Within r²SCAN on r²SCAN+rVV10 geometries, a surface Hf atom (bonded to 7 O and F; 5.5 Å below the adsorbate-free surface's top heavy atom) beside intact adsorbed InMe3 on fluorinated m-HfO2(-111) at a coverage of 18.3 F atoms nm⁻² (adsorbed at an areal density of 0.76/nm²) (remark: the surface is metastable, as it has a lower form; partly dissociated, with a bond stretched by over 18%; at best metastable, as a reacted form is lower; a bond of the surface opens) is found to have a net Bader charge of the hafnium atom in the ground state of 2.67 e and a Bader charge of Hf with the core hole (hole charge included) of 2.82 e.